Simulation summary

formula  symmetry  functional  result
MgGa2Al  P4/mmm  DFT-r2SCAN  mean Bader basin volume (Mg) 6.0 Å³; mean Bader basin volume (Ga) 23.0 Å³; mean Bader basin volume (Al) 17.7 Å³
Pd₃NiCr  C2/c, monoclinic  DFT-r2SCAN  formation energy -0.1 eV per atom
V₃NaO₆  P1̄, triclinic  r2SCAN+U shifted to the HSE06 gap  theoretical onset above band gap 0.14 eV; onset of direct absorption at 10 per μm 1.79 eV; direct absorption at 589 nm 28 per μm; efficiency of an ideal solar cell 0.5 μm thick by direct absorption 25.8 %
NaRb₂BAs₂  C2/m, monoclinic  r2SCAN+rVV10  electrons per atom (filled shells, Rb 4p) 6.0; band centre from the valence band top (filled shells, Rb 4p) -11.62 eV; electrons per atom (filled shells, B 2p) 2.5; electrons per atom (filled shells, As 4s) 1.6; band centre from the valence band top (filled shells, As 4s) -9.79 eV; electrons per atom (filled shells, As 4p) 4.2
Cu₂RbICl₂  P2₁/m, monoclinic  r2SCAN + spin-orbit coupling  valence spin splitting 0.00 meV; valence spin splitting coefficient α 0.00 eV Å; conduction spin splitting 0.00 meV; conduction spin splitting coefficient α 0.00 eV Å
Zn₂Au₄Ce  I4/mmm, tetragonal  DFT-r2SCAN  density 13.4 g/cm³
WFe3  Fm-3m  DFT-r2SCAN  volume 13 Å³ per atom
AgLuFr₂F₆  Fm3̄m, cubic  DFT-HSE06  theoretical band gap 5.1 eV